Calculated properties

cubic In2O3, Ge dopant on an In site next to a Zn dopant on an In site (Ge_In–Zn_In), most stable configuration of each charge state by HSE06 (remark: not checked against measurements) => V_rel (q = 0) -14.0 Å^3, minimum dE_f/dε over defect orientations for biaxial tensile strain in the (001) plane, charge state 0 134 meV/%, (dE_f/dε_∥)_max over orientations, (001) biaxial strain, tension positive, q = 0 164 meV/%, dE_f/dε for uniaxial stress ∥ [110] (ε > 0 in tension, q = 0, min. over orientations) 27 meV/%, maximum ∂E_form/∂ε over orientations, uniaxial tension along [110] with lateral relaxation, charge state 0 84 meV/%
cubic BAs, As-on-B antisite defect next to a Be dopant on a B site (As_B–Be_B), most stable configuration of each charge state by r2SCAN (remark: not checked against measurements) => V_rel (q = 0) 23.1 Å^3, minimum dE_f/dε over defect orientations for biaxial tensile strain in the (001) plane, charge state 0 -318 meV/%, (dE_f/dε_∥)_max over orientations, (001) biaxial strain, tension positive, q = 0 -299 meV/%, dE_f/dε for uniaxial stress ∥ [110] (ε > 0 in tension, q = 0, min. over orientations) -165 meV/%, maximum ∂E_form/∂ε over orientations, uniaxial tension along [110] with lateral relaxation, charge state 0 -129 meV/%
3C-SiC (F-43m), Pt dopant on a Si site (Pt_Si), most stable configuration of each charge state by r2SCAN (remark: the spin is unsure; not checked against measurements) => V_rel (q = 0) 6.8 Å^3, minimum dE_f/dε over defect orientations for biaxial tensile strain in the (001) plane, charge state 0 -200 meV/%, (dE_f/dε_∥)_max over orientations, (001) biaxial strain, tension positive, q = 0 -94 meV/%, dE_f/dε for uniaxial stress ∥ [110] (ε > 0 in tension, q = 0, min. over orientations) -106 meV/%, maximum ∂E_form/∂ε over orientations, uniaxial tension along [110] with lateral relaxation, charge state 0 -50 meV/%
MgO, Ga dopant on a Mg site next to a Mg monovacancy (Ga_Mg–V_Mg), most stable configuration of each charge state by HSEsol (remark: not checked against measurements) => relaxation volume (charge state +1, electron reservoir at the VBM) 0.4 Å^3, relaxation volume ΔV_rel of the +1 charge state, Fermi energy at the conduction band edge 10.6 Å^3